According to DD-PBE0, oxygen vacancy in 2:1:3 amorphous In-Ga-Zn oxide (In:Ga:Zn cation ratio) (remark: a learned potential made the glass; not checked against measurements) has a standard deviation over samples of the long-range migration barrier from the deepest site, charge +2 of 0.27 eV.
According to PBE0-D3(BJ)/SMD//B3LYP-D4, the NH3-mediated hydrolysis of the Si–F bond on halogen-etched silicon in aqueous media (cluster model: Si(SiH3)3–F) (3 additional explicit water molecules, 1 M etchant, associative mechanism) (remark: this method missed its lab check) has a Gibbs free energy of the reactant complex relative to the separated reactants at 25 °C of 22.1 kJ mol⁻¹, an activation free energy ΔG‡ from the isolated reactants to TS1 at 25 °C (H transfer with formation of the Si-O bond) of 24.8 kJ mol⁻¹, a Gibbs free energy of the intermediate (adduct) relative to the separated reactants at 25 °C of 24.3 kJ mol⁻¹, a ΔG(isolated reactants → transition state 2) for cleavage of the Si–F bond at 25 °C of 35.3 kJ mol⁻¹ and a G(product complex) − G(separated reactants) at 25 °C of -7.4 kJ mol⁻¹.
According to transition-state theory on r2SCAN+rVV10, one He atom in low-density amorphous SiO2 (single-cell bottleneck, center-to-nearest-atom distance 3.31 Å in the pristine glass, closest approach 3.30 Å between He and O) (remark: not checked against measurements; the glass is a bond-switching model; may be far too high, as there is hardly a barrier; the top is approximate, as no saddle converged; uncertain by an order of magnitude or more; a real film may be far more permeable) has a base-10 logarithm of the gas permeability of that cell in mol/(m·s·Pa) at 25 °C in the dilute limit of -11.7, a base-10 logarithm of the gas permeability of that cell in mol/(m·s·Pa) at 200 °C in the dilute limit of -11.7, a base-10 logarithm of the gas permeability of that cell in mol/(m·s·Pa) at 400 °C in the dilute limit of -11.6 and a base-10 logarithm of the gas permeability of that cell in mol/(m·s·Pa) at 900 °C in the dilute limit of -11.6.
At the rev-vdW-DF2 level, Ni_W in free-standing monolayer 2H-WSe2 shows an equilibrium charge state at midgap of 0.00 e.
At the ωB97X-D3(BJ) level, gaseous TiCl(OMe)3⁺ (doublet, cation of: chlorotrimethoxotitanium) shows a lowest Hirshfeld spin population among the individual methoxo ligands of 0.03 and a maximum Hirshfeld spin population on a single methoxide ligand of 0.96.
At the PBEsol level, a 5-atom Rh cluster on the bare RuAl(110) surface (most stable structure located, not reacted with the substrate) (remark: the same calculation in r2SCAN+rVV10 missed its lab check; a larger cell may hold a lower, longer shape) shows a binding energy per atom relative to isolated adatoms (positive = bound) of 0.38 eV, an energy required to detach a single atom from the cluster onto the bare surface as an isolated adatom of 0.74 eV, an energy per atom relative to the bulk metal of 0.57 eV, a cohesive energy per atom of the adsorbed cluster, including its bonding to the surface, vs. free atoms (positive = bound) of 6.10 eV and a binding energy relative to separate adsorbed clusters of 3 and 2 atoms (positive if bound) of 0.51 eV.
According to scalar-relativistic r2SCAN, a pair of neutral Ti and Tl atoms in vacuum (different orbitals for different spins, lowest state found) has an expectation value of the total spin-squared operator S² at r = 2.2 Å of 8.76 and an expectation value of the total spin-squared operator S² at r = 2.4 Å of 8.76.
At the PBEsol level, a CuInP2S6-type monolayer of CuInP2S6 (at -2% biaxial strain, uniform polarization reversal at fixed lattice) (remark: not checked against measurements) shows a switching barrier of 163.53 meV per 10-atom cell.
At the RPBE on rescaled r2SCAN geometries level, a free-standing 0.43 nm thick (100) film of Mo2N (I41/amd) (2 atomic layers, 300 K, current along [001]) (remark: not checked against measurements) shows a ballistic conductance divided by width (G_b/W) of 5.27 G₀/nm, a ballistic electrical conductance divided by cross-section area of 0.952 ×10¹⁵ S/m², a ballistic conductance per unit area relative to bulk of 1.10 and a ratio of electrical conductivity to that of the bulk for a common constant relaxation time of 0.821.
At the r2SCAN+rVV10 level, the ligand transfer F* + BCl3 → Cl* + BFCl2, which hands Cl to a top Sc atom (originally bonded to 5 F) on ScF3(100), fivefold site (1.62 nm² supercell) shows a r(Cl–Sc) for the newly formed bond, product of 2.66 Å.
At the BEEF-vdW on rev-vdW-DF2 geometries level, an ordered monolayer of the phosphonic acid C4H11O3P (R-PO(OH)2 → RPO3* + H2, R = butyl) on bare W(110) (3.54 molecules per nm², 1 per cell) (remark: not checked against measurements) shows a per-molecule reaction energy ΔE_r (from the uncoated surface and gaseous reactant, ΔE_r < 0 favorable) of -3.17 eV and a φ (uncoated substrate) of 5.06 eV.
According to rev-vdW-DF2, a 2-atom Ta cluster on bare monoclinic HfO2(-111) (lowest form found, unreacted with the surface) (remark: the same calculation in r2SCAN+rVV10 missed its lab check; rests on an intact structure that is metastable against reacting with the surface; a cluster reacted with the surface in this method; the heaped form may be barely stable, or a saddle) has a binding energy per atom relative to isolated adatoms (positive = bound) of 1.29 eV, an energy required to detach a single atom from the cluster onto the bare surface as an isolated adatom of 2.57 eV, an energy per atom relative to the bulk metal of 3.44 eV and a cohesive energy per atom of the adsorbed cluster, including its bonding to the surface, vs. free atoms (positive = bound) of 4.81 eV.